| crystal | case | functional | remark | result |
|---|---|---|---|---|
| bare anatase TiO2(101) | recoil ejection of O from the surface, O recoil perpendicular to and away from the surface, outermost site, 2 O–Ti surface bonds, cell area 1.16 nm², 0 K | r2SCAN molecular dynamics | not checked against measurements | estimated outward kinetic energy E$_{k}$ retained by the oxygen atom after ejection by a recoil of 9.947 eV 0.39 eV; estimated outward kinetic energy E$_{k}$ retained by the oxygen atom after ejection by a recoil of 12.21 eV 2.90 eV |
| initially bare cubic TaN(100), then modified (N replaced by O: 5.2 per nm²) | recoil ejection of O from the surface, O recoil perpendicular to and away from the surface, outermost site, 2 O–Ta surface bonds, cell area 0.77 nm², 0 K | r2SCAN molecular dynamics | not checked against measurements; r2SCAN probably overstates the slab's magnetism | estimated outward kinetic energy E$_{k}$ retained by the oxygen atom after ejection by a recoil of 9.127 eV 0.31 eV; estimated outward kinetic energy E$_{k}$ retained by the oxygen atom after ejection by a recoil of 11.85 eV 3.20 eV |
| clean TiN(100) after replacing N with 2 O at 5.6 nm⁻² | recoil ejection of O from the surface, momentum imparted along the outward normal to O lying 2.09 Å below the uppermost atom and held to the surface by 4 O-Ti bonds, 0.71 nm² surface cell at 0 K | r2SCAN molecular dynamics | not checked against measurements | estimated outward kinetic energy E$_{k}$ retained by the oxygen atom after ejection by a recoil of 10.87 eV 0.32 eV; estimated outward kinetic energy E$_{k}$ retained by the oxygen atom after ejection by a recoil of 12.39 eV 2.24 eV |